Simulation summary

## AgV₂O₆ (space group No. 2)
r2SCAN+U results
modulus of rigidity (G): 46 GPa
Young's modulus of elasticity: 120 GPa

## tau1-Fe₃Al₃Si₂
DFT-r2SCAN results
modulus of rigidity (G): 105 GPa
Young's modulus of elasticity: 257 GPa

## Rb3W2Si2N8 (space group P-4m2)
DFT-r2SCAN results
modulus of rigidity (G): 43 GPa
Young's modulus of elasticity: 116 GPa

## MgCdPN3 (space group Pna21)
DFT-r2SCAN results
modulus of rigidity (G): 80 GPa
Young's modulus of elasticity: 207 GPa

## Mg₆Zn₅Ga₂Sb₂O₁₈F₂ (space group No. 82)
DFT-r2SCAN results
modulus of rigidity (G): 70 GPa
Young's modulus of elasticity: 182 GPa

## Tl2Ba5Mn5(SO4)12 (space group P2)
r2SCAN+U results
modulus of rigidity (G): 24 GPa
Young's modulus of elasticity: 58 GPa

## RuTeS (space group No. 14)
r2SCAN+rVV10 results
modulus of rigidity (G): 90 GPa
Young's modulus of elasticity: 222 GPa

## Fe₃SnGe (space group No. 166)
DFT-r2SCAN results
modulus of rigidity (G): 49 GPa
Young's modulus of elasticity: 126 GPa

## Cu₂HgSiSe₄ (space group No. 31)
DFT-r2SCAN results
modulus of rigidity (G): 26 GPa
Young's modulus of elasticity: 68 GPa

## Ca₃Au₄Ga₇ (space group No. 71)
DFT-r2SCAN results
modulus of rigidity (G): 27 GPa
Young's modulus of elasticity: 71 GPa

## NiRe₂O₆ (space group No. 136)
DFT-r2SCAN results
modulus of rigidity (G): 116 GPa
Young's modulus of elasticity: 303 GPa

## CuNi14CoTh16N32 (space group I4)
DFT-r2SCAN results
modulus of rigidity (G): 91 GPa
Young's modulus of elasticity: 234 GPa

## LiLaPd₆B (space group No. 216)
DFT-PBEsol results
modulus of rigidity (G): 50 GPa
Young's modulus of elasticity: 134 GPa

## Sc₃HfZrCN₄ (space group No. 186)
DFT-r2SCAN results
modulus of rigidity (G): 149 GPa
Young's modulus of elasticity: 365 GPa

## Cu₃Ir₃S₈ (space group No. 166)
DFT-r2SCAN results
modulus of rigidity (G): 39 GPa
Young's modulus of elasticity: 104 GPa

## As₆S₅ (space group No. 1)
r2SCAN+rVV10 results
modulus of rigidity (G): 5 GPa
Young's modulus of elasticity: 14 GPa

## RbKLa₂S₄ (space group No. 62)
r2SCAN+rVV10 results
modulus of rigidity (G): 24 GPa
Young's modulus of elasticity: 60 GPa

## InHf₄S₈ (space group No. 166)
DFT-r2SCAN results
modulus of rigidity (G): 20 GPa
Young's modulus of elasticity: 47 GPa

## Ba₂HgTe₂ (space group No. 129)
r2SCAN+rVV10 results
modulus of rigidity (G): 12 GPa
Young's modulus of elasticity: 32 GPa

## Ta2O5 (space group P6/mmm)
DFT-r2SCAN results
modulus of rigidity (G): 46 GPa
Young's modulus of elasticity: 126 GPa
expt.: Ta2O5 (amorphous): Young's modulus = 140 GPa (film); Ta2O5 (phase not stated): shear modulus = 58 GPa (effective C44 of textured sputtered film, surface acoustic waves)

## Zr₂CN (space group No. 129)
DFT-r2SCAN results
modulus of rigidity (G): 182 GPa
Young's modulus of elasticity: 437 GPa

## Mg₂Hf₂C (space group No. 164)
DFT-r2SCAN results
modulus of rigidity (G): 55 GPa
Young's modulus of elasticity: 135 GPa

## BaGe (space group P212121)
DFT-r2SCAN results
modulus of rigidity (G): 17 GPa
Young's modulus of elasticity: 43 GPa

## Sr₂Nb₂O₅N (space group No. 125)
DFT-r2SCAN results
modulus of rigidity (G): 103 GPa
Young's modulus of elasticity: 261 GPa

## MnRhSb (space group No. 216)
DFT-r2SCAN results
modulus of rigidity (G): 37 GPa
Young's modulus of elasticity: 101 GPa

## BaNb₂O₆ (barium metaniobate) (space group No. 147)
DFT-r2SCAN results
modulus of rigidity (G): 37 GPa
Young's modulus of elasticity: 97 GPa

## Ni₃SiH (space group No. 127)
DFT-r2SCAN results
modulus of rigidity (G): 74 GPa
Young's modulus of elasticity: 199 GPa

## TaW₂MoTcO₁₅ (space group No. 2)
DFT-r2SCAN results
modulus of rigidity (G): 32 GPa
Young's modulus of elasticity: 78 GPa

## LaCo₂Al₉ (space group No. 191)
DFT-r2SCAN results
modulus of rigidity (G): 45 GPa
Young's modulus of elasticity: 115 GPa

## Tc3C (space group P-6m2)
DFT-PBEsol results
modulus of rigidity (G): 194 GPa
Young's modulus of elasticity: 493 GPa

## Co₄SiP₃ (space group No. 6)
DFT-r2SCAN results
modulus of rigidity (G): 129 GPa
Young's modulus of elasticity: 320 GPa

## MnZrO₄ (space group No. 13)
DFT-r2SCAN results
modulus of rigidity (G): 101 GPa
Young's modulus of elasticity: 261 GPa